formula & case & functional & remark & W 4f7/2 core-level binding energy (CLBE, Fermi-level reference, aligned to one measured peak) [eV] & W 4f7/2 BE shift from the substrate signal [eV] & initial-state contribution to the W 4f7/2 core-level shift relative to the substrate peak [eV] & final-state (screening) contribution to the W 4f7/2 binding energy shift from the substrate line [eV] \\
\hline
adsorbate-free W (110) facet & surface W atom (bonded to 10 W, and to Cl and Mo of the adsorbate; 0.1 Å above the adsorbate-free surface's top heavy atom; one of 2 alike) beside reacted MoCl5 (split into Cl2Mo (on W) and 3 × Cl (on W)), adsorbed at an areal density of 0.88/nm² & r2SCAN ΔSCF on r2SCAN+rVV10 geometries & its lab check passed, but had no case like this; other products may be lower & 31.38 & -0.01 & 0.14 & -0.15 \\